DFT results

Crystal & Case & Theory & Remark & Singlet–triplet electronic energy gap (E$_S$ − E$_T$) [eV] \\
\hline
gaseous WCl5(thf)⁻ & triplet, anion of: pentachloro(tetrahydrofuran)tungsten & B2GP-PLYP-D3(BJ)//ωB97X-D3(BJ) & the singlet is spin-contaminated, so the true gap is probably about twice this & 0.33 \\